DFT results

Formula	Space group	Case	Functional	Result
cobalt metaborate (CoB2O4)	C2/c	parallel magnetic moments	PBEsol+U	largest spin moment on one atom 2.690 μB
Mg2SbAs3	Cmc21	-	HSE06	calculated band gap 1.17 eV